TiGe2(111) deposited on TiN(100) by r2SCAN+rVV10 -> work of separation W_sep 1.07 J/m^2, d_min (film–substrate) 2.64 Å, contact potential difference 1.61 eV
Pt(100) deposited on tetragonal YSi2(001) by r2SCAN+rVV10 -> work of separation W_sep 5.91 J/m^2, d_min (film–substrate) 2.34 Å, contact potential difference 1.32 eV
Ga(111) deposited on InAs(110) by r2SCAN+rVV10 (remark: this method failed a lab check: work of separation) -> work of separation W_sep 1.13 J/m^2
bilayer V2Se by r2SCAN+rVV10 (remark: this method failed a lab check: work of separation) -> ideal work of separation 0.484 J/m^2
tetragonal GeO2(110) deposited on Ba2BiSbO6(10-14) by r2SCAN+rVV10 -> work of separation W_sep 2.00 J/m^2, d_min (film–substrate) 1.81 Å, interfacial dipole shift 1.84 eV
TaB2(10-12) deposited on CuPN2(101) by r2SCAN+rVV10 (remark: this method failed a lab check: work of separation) -> work of separation W_sep 3.53 J/m^2
Pd3Sn(111) deposited on SrMg2Bi2(0001) by r2SCAN+rVV10 (remark: this method failed a lab check: work of separation) -> work of separation W_sep 1.50 J/m^2
CaF2(110) deposited on BaSrTi2O6(100) [perovskite (110)] by r2SCAN+rVV10 -> work of separation W_sep 1.16 J/m^2, d_min (film–substrate) 2.09 Å, interfacial dipole shift -1.87 eV
Cu2CdSnS4(001) deposited on AgLaOS(001) by r2SCAN+rVV10 -> work of separation W_sep 1.12 J/m^2, d_min (film–substrate) 2.30 Å, interfacial dipole shift 0.176 eV
MgS(100) deposited on SrTiO3(100) by r2SCAN+rVV10 -> work of separation W_sep 0.627 J/m^2, d_min (film–substrate) 2.05 Å, interfacial dipole shift 0.530 eV
BAs(110) deposited on orthorhombic BaTiO3(100), coincidence cell 4 by r2SCAN+rVV10 -> work of separation W_sep 0.804 J/m^2, d_min (film–substrate) 1.39 Å, interfacial dipole shift 0.687 eV
TlBiS2(01-12) deposited on WSe2(0001) by r2SCAN+rVV10 -> work of separation W_sep 0.231 J/m^2, d_min (film–substrate) 3.31 Å, interfacial dipole shift 0.0465 eV
AgSbF6(100) deposited on cubic GaN(100) by r2SCAN+rVV10 -> work of separation W_sep 1.20 J/m^2, d_min (film–substrate) 2.01 Å, interfacial dipole shift 0.878 eV
YH2(111) deposited on Al2TiO5(010) by r2SCAN+rVV10 (remark: this method failed a lab check: work of separation) -> work of separation W_sep 1.41 J/m^2
Pt2B(0001) deposited on Sm2O2Se(01-11) by r2SCAN+rVV10 (remark: this method failed a lab check: work of separation) -> work of separation W_sep 1.63 J/m^2
I-43m Pd16S7(110) on Fddd TiSi2(111) by r2SCAN+rVV10 -> work of separation W_sep 3.12 J/m^2, d_min (film–substrate) 2.30 Å, contact potential difference 0.182 eV
BiOI(001) deposited on Ca3Ti2O7(100) by r2SCAN+rVV10 -> work of separation W_sep 0.335 J/m^2, d_min (film–substrate) 3.40 Å, interfacial dipole shift -0.139 eV
P63/mmc Zr(0001) on P63mc CdS(0001)A by r2SCAN+rVV10 (remark: this method failed a lab check: work of separation) -> work of separation W_sep 2.75 J/m^2
Fm-3m Co2FeSi(111) on Fm-3m Cu(111), fit 2 by r2SCAN+rVV10 -> work of separation W_sep 3.66 J/m^2, d_min (film–substrate) 2.29 Å, contact potential difference -0.172 eV
Y2S3(10-1) deposited on Rb2S3(110) by r2SCAN+rVV10 -> work of separation W_sep 0.423 J/m^2, d_min (film–substrate) 2.79 Å, interfacial dipole shift 1.03 eV
Ba2ZnSb2(110) deposited on Y6WO12(11-20) by r2SCAN+rVV10 -> work of separation W_sep 1.15 J/m^2, d_min (film–substrate) 2.61 Å, interfacial dipole shift 1.02 eV
TaSi2(0001) deposited on LaCu2(0001) by r2SCAN+rVV10 -> work of separation W_sep 3.80 J/m^2, d_min (film–substrate) 2.28 Å, contact potential difference 0.0734 eV
Sr2PdO3(101) deposited on ScPO4(100) by r2SCAN+rVV10 -> work of separation W_sep 0.730 J/m^2, d_min (film–substrate) 1.93 Å, interfacial dipole shift -2.56 eV
ZrTe5(010) deposited on Cu(110), coincidence cell 2 by r2SCAN+rVV10 -> work of separation W_sep 1.00 J/m^2, d_min (film–substrate) 2.39 Å, contact potential difference 0.254 eV